| crystal | theory | remark | result |
|---|---|---|---|
| gas-phase reaction IrCl(CO)2 + NH3 → Ir(NH2)(CO)2 + HCl | transition-state theory on CCSD(T)//PBE0-D3(BJ) | not checked against measurements; the saddle lies below the separated products; a lower saddle may have been missed; the barrier from the reactants' complex may be much higher | log10 of the rate per molecule in s⁻¹ at a co-reactant partial pressure of 100 Pa and 200 °C -3.0; log10 of the rate per molecule in s⁻¹ at a co-reactant partial pressure of 100 Pa and 300 °C -2.1; log10 of the rate per molecule in s⁻¹ at a co-reactant partial pressure of 100 Pa and 400 °C -1.4 |
| gas-phase reaction AlBr → Al + Br | CCSD(T)//PBE0-D3(BJ) | not checked against measurements | bond dissociation enthalpy, ΔH_298 432.3 kJ mol⁻¹ |